clean Ge(100)-p(2×2) buckled-dimer surface after addition of 4.7 F atoms per nm², recoil ejection of GeF from the surface, T = 0 K, supercell area 1.28 nm², outward normal recoil of the whole GeF species, with its Ge atom 1.64 Å deeper than the topmost atom and 3 Ge–Ge bonds to the surface
functional: HSE06 on r2SCAN geometries
remark: the same calculation in r2SCAN missed its lab check on differences between elements' cohesive energies
ΔE for removal of neutral GeF to infinity (all atoms frozen): 4.82 eV

H/Si0.5Ge0.5(100)-(2×1) at a coverage of 1 H per dimer atom, recoil ejection of H from the surface, kick 50° from the outward normal at a random open azimuth to the outermost H, which has 1 H-Ge bond to the surface, 1.22 nm² cell at 0 K
functional: r2SCAN+rVV10 on r2SCAN geometries
remark: not checked against measurements
rigid dissociation energy for loss of neutral H (no atoms relaxed): 3.18 eV

(111) surface of copper, initially bare, with 6.1 oxygen atoms added per square nanometer, recoil ejection of CuO from the surface, kick along the outward normal to the group CuO as a whole with ligands that it shared with its neighbours, which has 9 Cu-Cu and 2 O-Cu bonds to the surface and whose Cu lies 1.13 Å below the highest atom, 0.66 nm² cell at 0 K
functional: PBEsol on r2SCAN geometries
remark: the same calculation in r2SCAN missed its lab check on differences between elements' cohesive energies
ΔE for removal of neutral CuO to infinity (all atoms frozen): 6.39 eV

aminated monoclinic HfO2(001), with 3.8 bridging NH2 and 3.8 bridging OH per nm², then modified (added HCl: 0.9 per nm²), recoil ejection of Cl from the surface, Cl recoil perpendicular to and away from the surface, site 0.25 Å below the outermost atom, 1 Cl–Hf surface bond, cell area 1.06 nm², 0 K
functional: DFT-r2SCAN
remark: not checked against measurements
rigid dissociation energy for loss of neutral Cl (no atoms relaxed): 5.56 eV

surface obtained by adding 6.8 HCl units per nm² to clean Si(100) with p(2×2) dimer buckling, recoil ejection of Cl from the surface, Cl recoil perpendicular to and away from the surface, outermost site, 1 Cl–Si surface bond, cell area 1.18 nm², 0 K
functional: PBEsol on r2SCAN geometries
remark: the same calculation in r2SCAN missed its lab check on differences between elements' cohesive energies
rigid dissociation energy for loss of neutral Cl (no atoms relaxed): 4.69 eV